First-principles data

* Ti₄Ir₇Si₆ (Im-3m), vanadium incorporated on the Ti sublattice, 1/8 substitution: optPBE-vdW electronic DOS in a window of about ±0.4 eV centered on the Fermi energy 0.593 states/eV per atom, spin polarisation near the Fermi level 10.70 %, net spin magnetisation per cell 1.853 Bohr magnetons, maximum spin magnetic moment on a single atom 1.711 Bohr magnetons
* SrCa₂Zn₂ (P4/mbm), Cd incorporated on the Zn sublattice, 1/12 substitution: PET-OMAD-S (machine-learned potential) substitutional energy -0.25 eV
* α-CuGaO₂, P incorporated on the Ga sublattice, 14.3% P doping: DFT (r2SCAN) strong-absorption onset (α = 10 μm⁻¹) 2.871 eV, optical reflectance for 589 nm light 19.68 %, real refractive index (589 nm) 2.573, 589 nm extinction coefficient 0.218, real refractive index (193 nm) 1.860, 193 nm extinction coefficient 0.874
* Y2CoPtC (P4/mmm): DFT (r2SCAN) electronic DOS in a window of about ±0.4 eV centered on the Fermi energy 0.453 states/eV per atom
* Fe₂CrO₅ (C2/c), neutral Fe vacancy, 48-atom supercell: optB88-vdW electronic DOS in a window of about ±0.4 eV centered on the Fermi energy 0.667 states/eV per atom, spin polarisation near the Fermi level -0.51 %, net spin magnetisation per cell 2.437 Bohr magnetons, maximum spin magnetic moment on a single atom 2.147 Bohr magnetons
* VPtSe₄ (C2/m), sheet, 2 ML: rVV10 ionization potential (IP) 5.13 eV
* AuAgCu₂(1 1 0) surface (Pmmm), 4.4-Å-thick slab: DFT (PBEsol) surface energy per unit area 1.23 J m⁻²
* ZnGa₂SSe₃ (P1), Li incorporated on the Zn sublattice, 1/5 substitution: DFT (r2SCAN) unit cell dimension a 5.508 Å, length of lattice vector b 5.531 Å, cell length c 6.613 Å, average distance from the dopant site to its 4 nearest neighbors 2.486 Å, per-atom volume change ΔV/V0 0.114 %